r2SCAN predicts that the (131) surface of TiNb₂C₂ (space group C2/c) has a surface formation energy of 2.14 J m-2. r2SCAN predicts that the (010) surface of Ag3PSe4 (space group Pmn21) has a surface formation energy of 0.14 J m-2. r2SCAN gives the (311) surface of Ti₆Fe₇Al₁₆ (space group Fm3̄m) a surface formation energy of 2.02 J m-2. r2SCAN+rVV10 predicts that the (0001) surface of 2H-molybdenum(IV) sulfide has a surface formation energy of 0.19 J m-2. r2SCAN+D4 predicts that the (203̄) surface of CF₄ (tetrafluoromethane) (space group C2/c) has a surface formation energy of 0.07 J m-2. r2SCAN gives the (101) surface of LaPd₂Al₂ (space group P4/nmm) a surface formation energy of 1.35 J m-2. r2SCAN gives the (021) surface of NbV2C (space group Cmcm) a surface formation energy of 2.81 J m-2. r2SCAN predicts that the (10-11) surface of K3BrCl2 (space group P-3m1) has a surface formation energy of 0.23 J m-2.